TaWMoCo$_9$ (R3m, no. 160) by DFT (LDA) => near-Fermi-level density of states (DOS, window half-width ≈ 0.4 eV) 0.951 states/eV per atom
Y$_4$AgSeS$_2$ (P2/m, no. 10) by MS0 => near-Fermi-level density of states (DOS, window half-width ≈ 0.4 eV) 0.507 states/eV per atom
La$_2$Pd$_4$ZnAl$_3$ (C222, no. 21) by hybrid DFT (HSE06) => near-Fermi-level density of states (DOS, window half-width ≈ 0.4 eV) 0.566 states/eV per atom
La$_2$Au$_4$AgGa$_3$ (C222, no. 21) by HISS => near-Fermi-level density of states (DOS, window half-width ≈ 0.4 eV) 0.446 states/eV per atom
orthorhombic Mo5RuAgAl (Pmm2), neutral missing Ag atom, 32 atoms per supercell by DFT-PBEsol (remark: doubtful: the average over energy may be far from the value at the Fermi level itself, and can even change the other way) => near-Fermi-level density of states (DOS, window half-width ≈ 0.4 eV) 0.645 states/eV per atom
Mn5B3 (Fmmm), P substituting for B (10-fold site), 1 in 12 by DFT (r2SCAN) => near-Fermi-level density of states (DOS, window half-width ≈ 0.4 eV) 0.488 states/eV per atom, spin polarisation near the Fermi level 47.72 %, net μ$_{spin}$ per cell 34.1 μ_B, largest local magnetic moment (spin contribution) 2.101 μ_B
Zr$_2$WGe$_2$ (P4/mbm, no. 127), Hf-on-Zr substitution ($\mathrm{Hf_{Zr}}$), substituted fraction x = 1/12 by DFT-PBEsol => near-Fermi-level density of states (DOS, window half-width ≈ 0.4 eV) 0.352 states/eV per atom
Zr$_6$CoSe$_2$ (P31m, no. 157), neutral Se-site vacancy ($\mathrm{V_{Se}}$), 27-atom host supercell by DFT-PBEsol => near-Fermi-level density of states (DOS, window half-width ≈ 0.4 eV) 0.902 states/eV per atom